Computed values

With r2SCAN+rVV10, we obtain for a two-dimensional structure of orthorhombic WMoTe4 (space group Cmm2) (1 layer) a mean distance to the closest neighbouring atom of 2.720 angstrom, a thickness excluding van der Waals radii of 3.595 angstrom, a length of lattice vector a of 3.539 angstrom and a b of 6.132 angstrom.

Calculations on a neutral vacant O site (site 4 of 5) in monoclinic Sc2AlNbO7 (space group Cm) (33-atom cell) with GW (G0W0 from r2SCAN) yield a calculated occupied-unoccupied gap of 3.612 eV.

Calculations on a P atom occupying an O lattice site (site 4 of 4) in tetragonal NaI3O8 (space group P-4) (6.25% P) with MN15-L yield a total magnetic moment per cell of 1 Bohr magnetons and a largest atomic spin magnetic moment of 0.413 Bohr magnetons.

With PET-OMat-S (machine-learned potential), we obtain for the (110) facet of orthorhombic YWC2 (space group Pnma) (5.8 Å film) a γ_surf of 2.1 J/m².

Calculations on a neutral native Zr interstitial in monoclinic Zr5AlSn2 (space group C2/c) (32-atom cell, from the pure elements) with hybrid DFT (HSE06) (remark: doubtful: it includes the strain energy of another functional's geometry) yield a formation energy E_f of 3.5 eV.

Calculations on tetragonal Cd2SiGeP4 (space group I-4) with MS1 yield a calculated energy gap of 1.8 eV.

With DFT (r2SCAN), we obtain for a Ca atom occupying a Na lattice site (7-fold site) in orthorhombic Na2PdS2 (space group Cmc21) (1 in 12) a substitutional energy of -1.3 eV.

Calculations on a Bi atom occupying a Sn lattice site in monoclinic Au7AgIn2Sn2 (space group C2/m) (1 in 4) with r2SCAN+SOC (remark: doubtful) yield a near-Fermi-level density of states (DOS, window half-width ≈ 0.4 eV) of 0.341 states/eV per atom.

Calculations on monoclinic BeGaSiN3 (space group Cc) with SCAN yield a calculated energy gap of 4.7 eV.

With AM05, we obtain for the (11-20) facet of trigonal Ni2Au3CuSn6 (space group P-31m) (7.2 Å film) (remark: doubtful: it includes the strain energy of another functional's geometry) a γ_surf of 1.1 J/m².

With hybrid DFT (HSE06), we obtain for the (100) facet of monoclinic Ca2Cu2Sn (space group C2/c) (14.1 Å film) a work function of 2.5 eV.

With DFT (PBEsol), we obtain for a Cd atom occupying an Al lattice site in rhombohedral Mg3Ag4Al (space group R-3m) (1 in 4) a substitutional energy of 0.1 eV.